[RPBE//rev-vdW-DF2] reaction Ru(tmm)(CO)3* → Ru(tmm)(CO)2* + CO* on Al-terminated RuAl(100) precovered with 3.1 CH3CH(CH2)CH3 per nm², 1.61 nm² cell, tmm: trimethylenemethane (remark: any barrier to entering the layer is left out): transition-state energy relative to the gas-phase reactant = 2.38 eV
[r2SCAN] wurtzite ZnS with 25% Cd on the cation sublattice, stress-free, one quasi-random Zn36Cd12S48 cell, lowest unconstrained path found for polarization reversal in 48 formula units (remark: not checked against measurements): barrier height for polarization switching = 74.7 meV per formula unit
[PBEsol] wz-Al0.67Sc0.33N:Mg,Si with 2.08% Mg and 2.08% Si as percentages of all cation sites, stress-free, one quasi-random Al30Sc16SiMgN48 cell (remark: the same calculation in r2SCAN+rVV10 missed its lab check): electronic dielectric constant in the basal plane = 5.39, electronic contribution-only relative permittivity ε∞,33, 3 ∥ c = 5.72
[r2SCAN] amorphous mixed oxide of indium, gallium and zinc in the atomic proportions 1:1:2, In atom (bonded to 5 O; 3.88 Å from the defect) at an O vacancy holding one H (charge -1; as H on metal; the missing O was bonded to 1 In, 1 Ga and 1 Zn; nearest metals Ga at 1.7 Å, In at 2.2 Å, Zn at 2.4 Å, Zn at 3.1 Å and Zn at 3.2 Å) (remark: such values missed their lab check, which had only other elements; a learned potential made the glass; it may ionize in a larger cell; metals trap two of the electrons, and in HSE06 such forms are almost never as stable as charge +1): ¹¹⁵In NQCC (C_Q) = 227 MHz, EFG asymmetry parameter η = 0.63
[r2SCAN] TiB2 (space group P6/mmm), AlB2-type structure, in tension along [0001], other stresses relaxed (remark: this method missed its lab check; in r2SCAN an instability sets in before the peak): theoretical tensile strength, taken at the first true-stress peak = 63.6 GPa, ideal strength to Young's modulus ratio = 0.145
[r2SCAN] amorphous mixed oxide of indium, gallium and zinc in the atomic proportions 1:1:4, O atom (bonded to 4 Zn; 3.52 Å from the defect) at an O vacancy with one H 2.9 Å away (charge -1; as H on metal; the missing O was bonded to 4 Zn; the metals nearest to the vacant site are Zn at 1.1 Å, Zn at 1.6 Å, Zn at 2.2 Å, Zn at 3.2 Å and Zn at 3.3 Å) (remark: not checked against measurements; a learned potential made the glass; metals trap two of the electrons, and in HSE06 such forms are almost never as stable as charge +1; includes a lasting rearrangement of the glass; without the cell's charged background, about 0.2 eV higher per unit of positive charge; with the core hole its sign may differ): O 1s XPS binding energy shift (initial-state approximation) referenced to the mean of all O sites in the defect-free film = -0.22 eV, initial-state contribution to the O 1s binding energy shift, referenced to the same atom with no defect present = -0.14 eV
[HSE06] Si dangling bond (backed by two Si and one O) with added SH near the interface of HfO2/SiO2 on Si(001), 0.5 Å into the Si from interface 4, the lower (001) face of Si against SiO2 (remark: one site in one model; its depth differs with its charge): net spin moment of the cell at charge 0 = 0.00 μB
[HSE06 on r2SCAN geometries] amorphous In-Ga oxide (In:Ga = 3:1), O atom (bonded to 3 In; 3.38 Å from the defect) at an O vacancy holding two H (charge +2; as one H on metal and a hydroxyl; the missing O was bonded to 2 In and 2 Ga; nearest metals Ga at 1.8 Å, In at 2.4 Å, Ga at 2.4 Å, In at 2.4 Å and Ga at 3.4 Å) (remark: such values missed their lab check; a learned potential made the glass): C_Q(¹⁷O) = 5.06 MHz
[HSE06 on r2SCAN geometries] amorphous mixed oxide of indium, gallium and zinc in the atomic proportions 1:3:6, Ga atom (bonded to 5 O; 3.42 Å from the defect) at an O vacancy holding two H (charge 0; as two H on metals; the missing O was bonded to 4 Zn; nearest metals Zn at 1.8 Å, Zn at 2.1 Å, Zn at 2.4 Å, Zn at 2.8 Å and Ga at 3.4 Å) (remark: such values missed their lab check; a learned potential made the glass): nuclear quadrupole coupling constant C_Q of ⁷¹Ga = -8.3 MHz
[DD-r2SCAN] HfO2 (space group Pca21), C on O's site next to La on Hf's site, in its lowest form at each charge (remark: the supercell may bias an open shell's anisotropy; not checked against measurements): lowest principal elastic dipole moment at charge 0 (positive sign: defect expands the lattice) = 16.9 eV, middle principal value of the elastic dipole tensor Pij at q = 0 (positive = expands the crystal) = 22.0 eV, elastic dipole tensor, max. principal value (q = 0, > 0 for expansion) = 35.5 eV
[DD-RSH-CAM] clausthalite (lead monoselenide), Pb-site Ga (Ga_Pb) (remark: spin-orbit coupling matters here, and is left out; this method missed its lab check): (+/-) defect level above the top of the valence band = 0.36 eV, (+/-) defect level below the bottom of the conduction band = 0.18 eV
[HSE06 on r2SCAN geometries] In-Zn-O in the amorphous phase (In:Zn at. ratio 1:3), O atom (bonded to 1 In and 4 Zn; 3.11 Å from the defect) at an O vacancy with one H 3.9 Å away (charge -1; as H on metal; the missing O was bonded to 1 In and 3 Zn; the metals nearest to the vacant site are Zn at 1.5 Å, Zn at 1.7 Å, Zn at 1.8 Å, Zn at 2.6 Å and Zn at 2.9 Å) (remark: such values missed their lab check; a learned potential made the glass; metals trap two of the electrons, and in HSE06 such forms are almost never as stable as charge +1): C_Q(¹⁷O) = 2.06 MHz
[HSE06-D3(BJ)//r2SCAN+rVV10] otherwise clean GaAs(001)-β2(2×4), reaction PH2* + H* → PH* + H2(g) (elimination from an adsorbed fragment; the group's H leaves with the other site's H) at a threefold atom at the trench's edge and the dimer atom that it bears (Ga-PH2 and As-H), 2.55 nm² cell (remark: not checked against measurements): activation energy = 2.38 eV
[r2SCAN with a full core hole] Ga-Zn-O in the amorphous phase (Ga:Zn at. ratio 1:1), O atom (of a hydroxyl; neighbours Ga at 1.93 Å (which has 5 O), Zn at 2.02 Å (5 O), Zn at 2.14 Å (4 O); H at 0.983 Å; 0.98 Å from the defect) at interstitial H (charge +1; as a hydroxyl; nearest metals Zn at 2.3 Å, Ga at 2.6 Å, Ga at 2.6 Å, Zn at 2.6 Å and Zn at 2.7 Å) (remark: such values missed their lab check; a learned potential made the glass): O K-edge XAS onset shift vs. the same atom in the defect-free structure = 1.73 eV, O K-edge XAS spectral centroid relative to that of the same atom in the absence of the defect = 1.00 eV
[HSE06 on r2SCAN geometries] amorphous mixed oxide of indium, gallium and zinc in the atomic proportions 3:1:1, In atom (bonded to 5 O; 2.82 Å from the defect) at an O vacancy with one H 3.4 Å away (charge -1; as H on metal; the missing O was bonded to 2 In, 1 Ga and 1 Zn; the metals nearest to the vacant site are In at 1.9 Å, In at 1.9 Å, In at 2.5 Å, Zn at 2.5 Å and Ga at 3.3 Å) (remark: such values missed their lab check, which had only other elements; a learned potential made the glass; metals trap two of the electrons, and in HSE06 such forms are almost never as stable as charge +1): ¹¹⁵In NQCC (C_Q) = -188 MHz
[scalar-relativistic Hartree-Fock] an isolated pair of neutral Lu and Ta atoms, lowest electronic state found, relative to the separate atoms (remark: not checked against measurements; lacks spin-orbit coupling, which matters here): V(r = 1.8 Å) = 8.082 eV, V(r = 2 Å) = 3.361 eV, V(r = 2.2 Å) = 0.945 eV
[r2SCAN] low-density amorphous InGaZnO4 (4.75 g/cm³), O atom (bonded to 1 In and 3 Zn; 3.67 Å from the defect) at an O vacancy with one H 4.1 Å away (charge +1; as H on metal; the missing O was bonded to 2 Ga and 1 Zn; the metals nearest to the vacant site are Zn at 2.0 Å, Ga at 2.5 Å, Ga at 3.3 Å, In at 3.6 Å and In at 3.7 Å) (remark: such values missed their lab check; a learned potential made the glass; includes a lasting rearrangement of the glass): C_Q(¹⁷O) = -3.07 MHz, EFG asymmetry parameter η = 0.78
[RPBE on r2SCAN geometries] rhenium (Re) (space group #194), vacancy-mediated In diffusion, on Re's site, paired with a vacancy of Re (remark: not checked against measurements): activation energy for migration within the (001) plane = 1.80 eV, upper bound on the migration barrier for three-dimensional diffusion = 1.88 eV, maximum saddle-point energy of the dopant-moving jumps, with the lowest dopant–vacancy pair as zero = 0.96 eV, solute–vacancy binding energy (positive = attractive) = 0.47 eV
[r2SCAN+rVV10] α-cristobalite SiO2(101) with 4.9 single silanols per nm², reaction O-W(NtBu)2(NMe2)* + NH3 → O-W(NtBu)(NH2)(NHtBu)(NMe2)* (addition across a double bond; following O-H* + W(NtBu)2(NMe2)2 → O-W(NtBu)2(NMe2)* + HNMe2; the grafted W is bonded to one O of the surface), 1.63 nm² cell: dipole change Δp along the outward normal, adsorbed products vs. surface before the step = 0.32 e Å
[r2SCAN on r2SCAN+rVV10 geometries] dimerized Si(100) (2×1) with a monolayer of F, one on each dimer atom, intact adsorbed TaCl5, coverage 0.85 per nm²: change in the vacuum energy level from the adsorbate-free to the adsorbate-covered surface = -0.35 eV
[DD-RSH-CAM] zirconium(IV) silicate (ZrSiO4) (space group #141), Si-site Rh (Rh_Si) (remark: the carriers may be the host's own; a charge may not be stable; a further charge may be stable): lower limit of the stable charge states = -5 e
[rev-vdW-DF2//r2SCAN+rVV10] (110) NiF2 surface, reaction Ni(C2H5)* + F* + C2H6(g) → Ni(C2H5)2* + HF(g) at a top Ni atom (originally bonded to 5 F), 1.20 nm² cell (remark: not checked against measurements; electrons also move or pair; its electronic state is in doubt): ΔE_uptake of the ligand = 1.66 eV
[r2SCAN+rVV10] TDMAHf on a bare silver (111) surface, coverage 0.87 per nm², intact (remark: this method missed its lab check): E_ads (negative for stable adsorption) = -1.60 eV
[HSE06 + one-dimensional multiphonon theory] rutile GeO2 (space group P42/mnm), Ir on Ge's site, net spin 1 μB at charge 0 and 0 μB at charge -1 (remark: other routes probably dominate; such values missed their lab check badly, and real capture can be far faster): direct multiphonon hole capture cross-section at 150 K, charge state -1 = 4e-22 cm², direct multiphonon hole capture cross-section at 450 K, charge state -1 = 1.2e-21 cm², nonradiative hole capture coefficient at 300 K, direct multiphonon emission, for a centre initially in charge state -1 = 4.2e-15 cm³/s, thermal activation energy of σp near 300 K, hole capture by the defect in charge state -1 = 0.04 eV
[r2SCAN+rVV10] clean Cu(100), Si atom (in Cl2HSi; bonded to H and 2 Cl, and to 4 Cu of the surface) of reacted SiHCl3 (split into Cl2HSi (on Cu) and Cl (on Cu)), coverage 0.99 per nm² (remark: other products may be lower): bond distance R(Si–H) = 1.60 Å, shortest Si–Cl bond length = 2.07 Å, length of the longest silicon–chlorine bond = 2.17 Å, length of the shortest bond from silicon to surface copper = 2.38 Å, length of the longest bond from silicon to surface copper = 2.68 Å, vertical position with respect to the top non-H surface atom prior to adsorption = 1.8 Å
[r2SCAN] Ga7AlAs8 (space group #216), Ga-site Sb (Sb_Ga), an ordered alloy, on the 4a site with 4 As neighbours at a mean 2.46 Å: unpaired-electron count n_unp at a net charge of +2 = 0.0, unpaired-electron count n_unp at a net charge of +1 = 1, unpaired-electron count n_unp at a net charge of 0 = 0.0, Sb site-projected magnetic moment inside the PAW augmentation sphere, defect charge +1 = 0.09 μB
[HISS] near-interface Si vacancy in Al2O3/Si(001), 0.2 Å into the Si from interface 1, the upper (001) face of Si against Al2O3, at a site bonded to 2 O + 2 Si, Fermi level at the VBM of Si, against Si (remark: one site in one model; includes a wider rearrangement of the stack; its rebonding leaves an atom further out short of a bond; not checked against measurements): defect formation energy in charge state 0 = 1.18 eV
[r2SCAN+rVV10] (001)-oriented anatase-phase TiO2 with HF adsorbed on its previously bare surface at an areal density of 0.8 nm⁻², 1.28 nm² cell (remark: a rebuilt layer, which a real surface needn't reach; from a provisional projection; the starting surface has a lower form): mean ICOHP for H-O pairs where the added H binds to 1 O = -9.41 eV, mean BO(H–O) by ICOBI, added H bonded to 1 O = 0.79
[r2SCAN] amorphous Ga2O3, Ga atom (with a share of the trapped electrons; neighbours O at 1.92, 2.03, 2.10 and 2.14 Å; nearest metal Ga at 2.52 Å; 2.58 Å from the defect) at an O vacancy holding one H (charge -1; as H on metal; the missing O was bonded to 3 Ga; nearest metals Ga at 2.0 Å, Ga at 2.0 Å, Ga at 2.6 Å, Ga at 2.7 Å and Ga at 3.0 Å) (remark: such values missed their lab check; a learned potential made the glass; metals trap two of the electrons; the sign means little, as η is near 1): nuclear quadrupole coupling constant C_Q of ⁷¹Ga = 26.4 MHz, EFG asymmetry parameter η = 0.87
[HSE06 ΔSCF on r2SCAN geometries] 4H-carborundum (space group #186), Sc–Si defect pair (Sc_Si–Si_C), 4H polytype, charge +1, on the Si site with 4 C at 1.88 to 1.89 Å and the C site with 4 Si at 1.88 to 1.90 Å, atom: Si with 2 C at 2.02 to 2.46 Å, 3 Si at 2.10 to 2.22 Å and 1 Sc at 2.58 Å, part of the defect (remark: such values missed their lab check; the frozen core may make Si's shifts 10 to 20% too large): Si 2p core-level shift with respect to the site-averaged pristine bulk value = -0.31 eV
[r2SCAN+rVV10 on rev-vdW-DF2 geometries] bare tetragonal SrTiO3(001), TiO2-ended, ordered monolayer of the phosphonic acid C4H11O3P (R-PO(OH)2 → RPO3H* + H*, R = butyl, H* on a surface anion), 4.95 molecules per nm², 3 per cell (remark: this kind of calculation missed its lab check; such changes were mostly too negative; a proton has passed between the heads, so the equation gives their average form): ΔΦ (vacuum level shift, no band bending) = -0.72 eV
[HSE06] oxygen vacancy with 2 nearby Hf replaced by 2 Al, near the interface of monoclinic HfO2(001) with amorphous SiO2, 0.7 Å into the monoclinic HfO2 from interface 1 (remark: one site in one model; involves a charge at which the stack's own anions bond to each other; this method missed its lab check): Fermi level above the monoclinic HfO2 VBM at which charge states +2 and 0 have equal formation energy = 1.30 eV